{"formula": "Mg₄Al₆O₁₂Te", "sg": "No. 217", "xc": "DFT-HSE06", "calculated electronic band gap [eV]": 4.51}
{"formula": "SrSn2O3", "sg": "Pcca", "xc": "DFT-HSE06", "calculated electronic band gap [eV]": 2.76}
{"formula": "LaSc₃Se₆", "sg": "No. 11", "xc": "DFT-HSE06", "calculated electronic band gap [eV]": 1.01}
{"formula": "NaLiS", "sg": "No. 129", "xc": "DFT-HSE06", "calculated electronic band gap [eV]": 4.21}
{"formula": "In₅P₃Te₃", "sg": "No. 8", "xc": "DFT-HSE06", "calculated electronic band gap [eV]": 1.03}
{"formula": "PrMnO4", "sg": "I41/amd", "xc": "DFT-HSE06", "remark": "4f levels left out", "calculated electronic band gap [eV]": 3.22}
{"formula": "Ba₄HfTi₃O₁₂", "sg": "No. 107", "xc": "DD-r2SCANH with spin-orbit coupling", "calculated electronic band gap [eV]": 4.12}
{"formula": "BaPdP₂O₇", "sg": "No. 2", "xc": "DFT-HSE06", "calculated electronic band gap [eV]": 3.56}